Computed values

| formula | symmetry | measured | functional | remark | result |
|---|---|---|---|---|---|
| TiS3 | P2_1/m, monoclinic | - | r²SCAN0 | - | ΔH_f -1.19 eV per atom |
| cubic perovskite RbCoF3 | - | RbCoF3 (phase not stated): ordered moment = 3 μB (for Co, 4.2 K) | vdW-DF3-opt2 | - | Co spin magnetic moment m_s 2.48 Bohr magnetons |
| LaPd2As2 | I4/mmm | - | BLYP | - | atomic volume 21.3 Å^3/atom |
| CdSiP2 | I-42d, tetragonal | - | vdW-DF2 | without LO-TO splitting | highest phonon wavenumber at q = 0 (without LO–TO splitting) 422 cm-1 |